Computed values

B2GP-PLYP-D3(BJ)//ωB97X-D3(BJ) gives gaseous Nb(OEt)2⁻ (triplet, anion of: diethoxoniobium) (remark: the singlet is spin-contaminated, so the true gap is probably about twice this; spin-contaminated) an electronic energy difference (singlet minus triplet) of 0.20 eV.

B2GP-PLYP-D3(BJ)//ωB97X-D3(BJ) predicts that gaseous MoCl3(NH2) (name: amidotrichloromolybdenum) (remark: the singlet is spin-contaminated, so the true gap is probably about twice this) has an electronic energy difference (singlet minus triplet) of 0.29 eV.